We ran LDA + Kubo-Greenwood on PBEsol geometries on randomly distributed O interstitials in Ta (elemental tantalum) (Im-3m, no. 229) (6.0 defects per 100 lattice sites, static lattice, directionally averaged) (remark: not checked against measurements) and found that its residual electrical resistivity is 28.1 μΩ-cm and its residual electrical resistivity normalized by defect concentration is 4.7 μΩ cm per % of sites.

We ran r²SCAN + Kubo-Greenwood on PBEsol geometries on randomly distributed N interstitials in MoSi₂ (moly disilicide) (I4/mmm, no. 139) (3.2 defects per 100 lattice sites, static lattice, directionally averaged) (remark: not checked against measurements; over 15% unsure, as the sampled cells differ; the extrapolation to zero broadening is over 20% unsure; the cells have too few levels near the Fermi level for a sure extrapolation; the host has few or slow carriers, so it may be off severalfold) and found that its residual electrical resistivity is 156 μΩ-cm and its residual electrical resistivity normalized by defect concentration is 49 μΩ cm per % of sites.

When B randomly substituted for N in Ta₂N (tantalum heminitride) (P-3m1, no. 164) (9% of N sites, equivalent to 3.0 per 100 total lattice sites, no thermal vibrations, isotropic average) is calculated with LDA + Kubo-Greenwood on PBEsol geometries (remark: not checked against measurements; the extrapolation to zero broadening is over 20% unsure), the residual electrical resistivity is 8.2 μΩ-cm and the residual electrical resistivity normalized by defect concentration is 2.7 μΩ cm per % of sites.

When randomly placed Zr vacancies in ZrSi (Cmcm) (6.2 per 100 lattice sites, or 12% of the Zr sites, atoms at rest, averaged over directions) is calculated with PBEsol + Kubo-Greenwood (remark: not checked against measurements), the residual electrical resistivity is 186 μΩ-cm and the residual electrical resistivity normalized by defect concentration is 30 μΩ cm per % of sites.